{"formula": "InSbSeS2", "sg": "P21/m", "xc": "r²SCAN+rVV10", "shear modulus [GPa]": 14.0, "modulus of elasticity [GPa]": 34.8, "Poisson's ratio (μ)": 0.24, "crystallographic density D_x [g/cc]": 4.80, "bulk modulus [GPa]": 18.6, "A^U": 3.3}
{"formula": "Li2SnGeSe4", "sg": "Cm", "xc": "r²SCAN+rVV10", "⟨V_Bader⟩(Li) [Å^3]": 4.0, "⟨V_Bader⟩(Sn) [Å^3]": 27.0, "⟨V_Bader⟩(Ge) [Å^3]": 15.1, "⟨V_Bader⟩(Se) [Å^3]": 35.9}
{"formula": "NpCl5", "sg": "I4/m", "xc": "r²SCAN+rVV10", "m_h* along c [m_0]": 24}
{"formula": "Mg4Ag2In3", "sg": "P-1", "xc": "r²SCAN", "remark": "metallic, and in good metals electrons carry most of the heat", "ratio of bulk to shear moduli (K/G)": 3.50, "longitudinal speed of sound [km/s]": 3.62, "transverse wave speed c_T [km/s]": 1.65, "Debye velocity [km/s]": 1.86, "Debye temperature [K]": 201, "amorphous limit of the lattice thermal conductivity [W/(m·K)]": 0.51}
{"formula": "YScMg3", "sg": "P-1", "xc": "r²SCAN", "m(Y) [Bohr magnetons]": 0.12, "m(Sc) [Bohr magnetons]": 0.12}
{"formula": "YAgAl2", "sg": "Cmcm", "xc": "r²SCAN", "ε′(633 nm)": 1.8, "imaginary relative permittivity (2nk) at 633 nm": 27}
{"formula": "Nb2Pd3S8", "sg": "Pbam", "xc": "r²SCAN", "44 component of the elastic stiffness tensor in Voigt notation [GPa]": 13.2, "55 component of the elastic stiffness tensor in Voigt notation [GPa]": 16.7, "66 component of the elastic stiffness tensor in Voigt notation [GPa]": 31.7}
{"formula": "KNaCmTaO5", "sg": "P4/nmm", "xc": "r²SCAN", "energy separation to the next valence band of the same spin [eV]": 0.67}